DFT results

1. SrLaSi3 (Cmcm), neutral Si vacancy (site 2 of 3), 30-atom cell, from the pure elements: HSE06 (remark: doubtful: it includes the strain energy of another functional's geometry) formation energy E_f -0.11 eV
2. Tl2InBiBr6 (#146), neutral H interstitial, 30-atom simulation cell, with respect to the elemental phases: MACE-MPA-0 (machine-learned potential) formation energy E_f 0.98 eV
3. TaMo3 (#123), neutral Ta antisite on the Mo site (site 2 of 4), Mo-rich environment, 32 atoms per supercell: HSE06 (remark: doubtful: it includes the strain energy of another functional's geometry) formation energy E_f -0.15 eV
4. MgCoNi2C (P4/mmm), neutral C vacancy, 30-atom cell, from the pure elements: HSE06 (remark: doubtful: it includes the strain energy of another functional's geometry) formation energy E_f 0.57 eV
5. Ca2CdI6 (P-31m), neutral Ca interstitial, 27-atom cell, from the pure elements: r2SCAN+D3(BJ)-ATM (remark: doubtful: it includes the strain energy of another functional's geometry) formation energy E_f -0.39 eV
6. ordered Cd0.125Zn0.875S0.875Se0.125 (#6), neutral vacant S site (site 1 of 7), 32-atom simulation cell, with respect to the elemental phases: r²SCAN formation energy E_f 4.20 eV
7. Y3PdZn3Si2 (#157), neutral Pd self-interstitial, 27-atom simulation cell, with respect to the elemental phases: mBEEF (remark: doubtful: it includes the strain energy of another functional's geometry) formation energy E_f 1.13 eV
8. TiNbAlN (#187), neutral Nb antisite on the Al site (next to 6 Al and 6 Ti), 32-atom simulation cell, with respect to the elemental phases: PBEsol formation energy E_f 1.13 eV